First-principles data

Calculations on recoil-free γ-ray resonance absorption by tin-119 in tetragonal Sn$_{3}$AgPt$_{12}$ (P4/mmm) with r²SCAN yield a mean isomer shift against CaSnO3 or SnO2 of 1.39 mm/s. Calculations on recoil-free γ-ray resonance absorption by tin-119 in rhombohedral Sn$_{2}$Ir$_{3}$Hf$_{2}$ (R3m) with r²SCAN yield a mean isomer shift against CaSnO3 or SnO2 of 1.30 mm/s. With r²SCAN, we obtain for recoil-free γ-ray resonance absorption by tin-119 in monoclinic Sn$_{3}$Ca$_{5}$Br (C2/m) a mean isomer shift against CaSnO3 or SnO2 of 1.90 mm/s. Calculations on recoil-free γ-ray resonance absorption by tin-119 in rhombohedral Sn$_{6}$SrBa (R-3m) with r²SCAN yield a mean isomer shift against CaSnO3 or SnO2 of 2.53 mm/s. With r²SCAN, we obtain for the 119Sn Mössbauer spectrum of LaPd2Sn2 (P4/nmm) a mean isomer shift against CaSnO3 or SnO2 of 1.74 mm/s. With r²SCAN, we obtain for recoil-free γ-ray resonance absorption by tin-119 in tetragonal Sn$_{4}$InPd$_{3}$Ba$_{2}$ (P-4m2) a mean isomer shift against CaSnO3 or SnO2 of 1.98 mm/s. With r²SCAN, we obtain for recoil-free γ-ray resonance absorption by tin-119 in tetragonal Sn$_{4}$PdIr$_{3}$Ba$_{2}$ (P-4m2) a mean isomer shift against CaSnO3 or SnO2 of 1.74 mm/s. With r²SCAN, we obtain for the 119Sn Mössbauer spectrum of Mg2NiSn2 (C2/m) a mean isomer shift against CaSnO3 or SnO2 of 1.94 mm/s.